Q: What does HSE06 at r2SCAN's lattice give for C at the O position adjacent to an interstitial H atom in monoclinic Ga2O3 (charge +3, at a 3-fold site of O, C1 but nearly Cs symmetry, local vibrational mode: the 3rd highest of 5, a bend or wag of H across its bond to C)?
A: The harmonic wavenumber is 1363 cm⁻¹.

Q: What does harmonic transition-state theory on r2SCAN+rVV10//rev-vdW-DF2 give for CH3OH(ads) → CH2OH(ads) + H(ads) on Rh(111) at a CO precoverage of 9.9 nm⁻² (lateral cell area: 1.01 nm²) (remark: the same calculation in rev-vdW-DF2 missed its lab check on clean surfaces' barriers; the barrier may be too high, as the path starts above the reactants' lowest state; any barrier to entering the layer is left out; the slab's lower magnetic state isn't used)?
A: The log10(s_r) at 300 °C, with s_r the reactive sticking coefficient without blocking by the layer is -3.7.

Task: estimate the r2SCAN+rVV10 result for the 10-cation-layer free-standing (11-20) slab of hexagonal wurtzite ZnO (P63mc) (O → 2 F substitution, 1 per 29 Å² on each side) (remark: the same calculation in HSE06 missed its lab check; the k-mesh can miss a band edge).
Answer: ionisation energy I from bulk E_v (mean of top and bottom faces) 6.55 eV

Q: What does ωB97M-V//ωB97X-D3(BJ) give for the gas-phase dissociation CH2=CHCN⁻ → CHCHCN⁻ + H (parent molecule: acrylonitrile) (remark: not checked against measurements; more diffuse functions might bind the anion more; the ion is at best metastable; a dipole-bound anion wouldn't show in this basis)?
A: The fragmentation energy at 0 K is 2.87 eV.

Q: What does DFT (LDA) give for wz-ZnO with a cation-site Be concentration of 8.33% ((0001) thin film under +1% biaxial strain, one quasirandom Zn44Be4O48 supercell, monodomain state) (remark: not checked against measurements)?
A: The piezoelectric coefficient e33 is 1.41 C/m2, the piezoelectric coefficient e31 is -0.59 C/m2, the piezoelectric coefficient e15 is -0.48 C/m2 and the e31,eff of a substrate-clamped thin film is -1.31 C/m2.

Q: What does DFT-PBEsol give for O_i in an m-HfO2(010) stack with Pt(111) electrodes on both sides (d = 1.9 Å from the electrode's outermost plane, interface 1, 9.4×10¹³ cm^-2) (remark: one site in one model)?
A: The change in the electrode's Bader electron count caused by the defect is -0.84 and the Bader effective charge of the O atom (negative = electrons gained) is -1.11 e.

Q: What does PBE0-D3(BJ)//ωB97X-D3(BJ) give for the gas-phase EI fragmentation MoH2Cl3 + e⁻ → [MoHCl3]⁺ + H + 2e⁻ (remark: not checked against measurements)?
A: The thermochemical onset at 0 K is 10.73 eV.

Q: What does r2SCAN-D4//ωB97X-D3(BJ) give for the loss of Cl⁻ from AlCl2(NiPr2) on gas-phase electron attachment to leave neutral AlCl(NiPr2) (remark: not checked against measurements)?
A: The thermochemical onset at 0 K is 1.42 eV.

Task: estimate the CCSD(T)//PBE0-D3(BJ) result for the gas-phase reaction Te(OSiMe3)2 → Te(OSiMe3) + OSiMe3 (remark: not checked against measurements).
Answer: bond dissociation enthalpy, ΔH_298 301.4 kJ mol⁻¹

Q: What does DFT (r2SCAN) give for a Si3≡Si• dangling bond near the HfO2/Si(001) interface (0.6 Å into the Si from interface 1, the upper (001) face of Si against HfO2, total charge +1, reaction: among the atoms of Si-H + H on an anion, a step that breaks Si-H and O-H and forms Si-H and O-H) (remark: one path at one site in one model; a more direct path may be much lower; the reactants have a lower arrangement; the same calculation in HSE06 missed its lab check)?
A: The energy barrier from the initial state to the transition state is 1.33 eV.

Task: estimate the r2SCAN + Landauer transport result for the Ta-terminated rock-salt TaN(111) / CsCl-type RuAl(110) junction (stacking from bottom to top, 12:8 coincidence cell, strain ≤ 2.2%, close-packed rows rotated by 8° from one crystal to the next) (remark: this method missed its lab check on sharp joins of pure metals; an idealized interface; may not be converged; it has moments that may be an artifact).
Answer: resistance–area product (RA) 2.70 fΩ m², mean probability of reflection for electrons arriving from the underlying TaN 82.3 %, mean backscattering probability for electrons from the upper RuAl 78.1 % and Landauer–Büttiker conductance per unit area 0.2968 ×10¹⁵ S/m²

Task: estimate the r2SCAN+rVV10 result for Cl adatom on H-terminated Si(100)-(2×1) (one H per dimer atom) (coverage of 0.85 nm⁻²) (remark: not checked against measurements; a bond of the surface opens).
Answer: adsorption energy, defined as E(adsorbate/surface) − E(surface) − E(free adsorbate) -2.06 eV and ΔE_ads relative to ½ Cl2(g) -0.75 eV